Calculated properties

compound, space group, case, theory, remark, result
the reaction BH3* → BH2* + H* on Ru(0001) precovered with 1.3 hfac per nm², -, "1.59 nm² cell, hfac: hexafluoroacetylacetonate", RPBE//rev-vdW-DF2, any barrier to entering the layer is left out, "Ea,app (from the gas-phase reactant) -2.06 eV"
the reaction WF6(g) + 3/4 Si2H6(g) → W(s) + 3/2 SiF4(g) + 9/4 H2(g), -, -, ωB97M(2) with measured sublimation enthalpies, the same calculation in ωB97M-V missed its lab check, reaction enthalpy at 298 K -5.94 eV
low-density amorphous InGaZnO₄ (5.24 g/cm³), -, "O atom (bonded to 2 In and 1 Ga; 3.35 Å from the defect) at an O vacancy with one H 3.1 Å away (charge -1; as H on metal; the missing O was bonded to 1 In, 2 Ga and 1 Zn; the metals nearest to the vacant site are Zn at 1.6 Å, In at 2.0 Å, Ga at 2.3 Å, In at 3.2 Å and Ga at 3.4 Å)", LAK on r²SCAN geometries, "such values missed their lab check; a learned potential made the glass; it may ionize in a larger cell; metals trap two of the electrons, and in HSE06 such forms are almost never as stable as charge +1", electric quadrupole coupling constant C_Q of the O-17 nucleus 5.75 MHz
homogeneous gas reaction in which MoH₂Cl₂ and BH₃ swap ligands to yield MoH₃Cl and BH₂Cl, -, -, ωB97M-V//ωB97X-D3(BJ), not checked against measurements; the saddle lies below the separated products, "Δ‡H at 298 K (triplet PES, referenced to separated reactants) -32.0 kJ/mol"
β-silicon nitride, P6₃/m, "complex formed by a Mg dopant on a Si site and a Ti dopant on a Si site (Mg_Si–Ti_Si), charge -1, C1 symmetry, local vibrational mode: the highest of 4, mostly of atoms other than the defect's Mg", HSE06 at r²SCAN's lattice, -, harmonic wavenumber ν̃ 1210 cm^-1
bare Pd(111), -, "ordered monolayer of the amine C18H39N (R-NH2 → RNH2*, R = octadecyl)", rev-vdW-DF2, "not checked against measurements; r2SCAN+rVV10's magnetism here may be an artefact; a small difference, which magnifies errors", "incremental reaction energy per added molecule (3.81 → 4.36 nm⁻², negative if exothermic) -1.6 eV; incremental reaction energy per added molecule (4.36 → 5.09 nm⁻², negative if exothermic) -0.9 eV"
amorphous In-Ga-Zn-O (In:Ga:Zn = 5:1:6), -, "In atom (bonded to 5 O; 3.46 Å from the defect) at an O vacancy (charge +2; the missing O was bonded to 2 In and 1 Ga; nearest metals Ga at 1.8 Å, In at 2.4 Å, In at 2.6 Å, Zn at 3.2 Å and In at 3.5 Å)", LAK on r²SCAN geometries, "such values missed their lab check, which had only other elements; a learned potential made the glass", quadrupole coupling constant C_Q of ¹¹⁵In 231 MHz
surface reaction HCOOH_ads → HCOO_ads + H_ads on Mo(110) with 4.5 × 10¹⁴ cm⁻² of preadsorbed N(CH₃)₂, -, surface cell area 1.12 nm², harmonic transition-state theory on RPBE//rev-vdW-DF2, "the barrier may be too high, as the path starts above the reactants' lowest state; the layer rearranges into a higher form than its reference, and a lower one may exist; any barrier to entering the layer is left out", "log10(sr) at 300 °C, with sr the reactive sticking coefficient without blocking by the layer -8.4"
amorphous HfO2 on amorphous SiO2, -, O atom (bonded to 1 H at 0.97 Å and 2 Hf at 2.13 to 2.23 Å; bonded to the added H; 2.2 Å into the amorphous HfO2 from the interface) at interstitial H (charge +1; 1.3 Å into the amorphous HfO2 from the interface) in a stack, r²SCAN ΔSCF on HSE06 geometries, atoms' shifts narrowly missed their lab check; one small model of the interface; includes a wider rearrangement of the stack, change in the same atom's O 1s binding energy on introducing the defect 2.12 eV
β-gallium oxide, C2/m, "complex formed by a Hf dopant on a Ga site and the O self-interstitial (Hf_Ga–Oᵢ), charge 0, spin 1/2, on the Ga site with 6 O at a mean 2.00 Å, about C1 symmetry, nucleus: Hf with 7 O at 2.04 to 2.22 Å, part of the defect, 2.08 Å from the atom with the most spin", r²SCAN on HSE06 geometries, this charge is never the stable one, spin density integrated over the atom's Voronoi cell -0.011 electrons
amorphous oxide of In and Zn in the atomic ratio 2:1, -, "In atom (bonded to 5 O; to 6 O without the defect; 2.61 Å from the defect) at two interstitial H from a split H2 (charge 0; as one H on metal and a hydroxyl; the metals nearest to either H are Zn at 1.8 Å, In at 2.0 Å, Zn at 2.5 Å, In at 2.6 Å and In at 2.6 Å)", LAK on r²SCAN geometries, "such values missed their lab check, which had only other elements; a learned potential made the glass", quadrupole coupling constant C_Q of ¹¹⁵In 218 MHz
"dimer-reconstructed (100) face of Si₀.₅Ge₀.₅ with OH bound to each dimer's silicon atom and H to its germanium partner, alternating sides along the row", -, "etch step (*GeH)(*Si)2Si(OH) + HF(g) + H2O(g) → (*GeH)(*Si)SiF(OH) + *SiH + H2O(g) (HF breaking the Si-Si back bond, with H2O as the proton's relay), 1.22 nm² surface cell, reaction at Si breaking its 2.35 Å bond, initial-state bond distances 1.66 Å (O), 2.35 Å (Si), 2.36 Å (Si) and 2.47 Å (Ge)", transition-state theory on r²SCAN+rVV10, this method missed its lab check on barriers; one random arrangement of the alloy; other bonds change too, "log10 k (k in s⁻¹, reaction from the adsorbed state, 25 °C) -10.4; log10 k (k in s⁻¹, reaction from the adsorbed state, 250 °C) -0.2; log10 k (k in s⁻¹, reaction from the adsorbed state, 600 °C) 5.2"
"MgZnO₂:In (Pmc2₁, No. 26) with In substituting for 3.12% of the Mg (6.6×10²⁰ cm⁻³)", -, "long-range-ordered alloy, regularly spaced neutral dopants, constrained to the pristine r2SCAN cell, no SO coupling", r2SCAN, not checked against measurements, "M_rms·V_cell for dopant scattering of electrons (q = 0.56 Å⁻¹, states 0.78 eV from Ec) 260 eV Å³"
hydroxyl-terminated α-Al₂O₃(0001) at a bridging OH coverage of 15.3 nm⁻², -, "C atom (in C6H14AlO2; bonded to H, O and 2 C; one of 2 alike) of the adsorbed product of the step O-H* + Al(OiPr)3 → O-Al(OiPr)2* + iPrOH, adsorbate coverage of 0.73 per nm²", r²SCAN+rVV10, the product may have lower forms, C–H bond length 1.10 angstrom; C–O bond length 1.41 angstrom; lower end of the C–C bond-length range 1.52 angstrom; longest C–C bond length 1.53 angstrom; vertical distance above the highest heavy atom of the adsorbate-free surface 3.4 angstrom
monoclinic hafnium oxide, P2₁/c, "complex formed by a Si dopant on a Hf site and a W dopant on a Hf site (Si_Hf–W_Hf), spin state with total moment 2 μB for defect charge 0 and 1 μB for defect charge -1, metastable form of the defect at charge -1", HISS + one-dimensional multiphonon theory with HSE06 coupling, "near or past the s-wave limit, so it only shows fast capture; such values missed their lab check badly, and real capture can be far faster", "σn (direct multiphonon, 300 K, q = 0) 8.7e-14 cm²"
amorphous oxide of In and Zn in the atomic ratio 1:3, -, "O atom (bonded to 2 In and 1 Zn; 3.59 Å from the defect) at an O vacancy holding one H (charge -1; as H on metal; the missing O was bonded to 3 In and 1 Zn; nearest metals In at 1.6 Å, In at 2.0 Å, Zn at 2.3 Å, In at 2.7 Å and In at 3.6 Å)", r2SCAN, "such values missed their lab check; a learned potential made the glass; it may ionize in a larger cell; metals trap two of the electrons, and in HSE06 such forms are almost never as stable as charge +1", electric quadrupole coupling constant C_Q of the O-17 nucleus 4.87 MHz; electric-field-gradient (EFG) asymmetry η 0.19